With r2SCAN, we obtain for orthorhombic Ta<sub>4</sub>CoC<sub>2</sub> (space group Cmcm) a net spin moment of 0.00 Bohr magnetons per atom.

With r2SCAN, we obtain for monoclinic Ti<sub>8</sub>CuSb<sub>2</sub> (space group C2/m) a net spin moment of 0.00 Bohr magnetons per atom.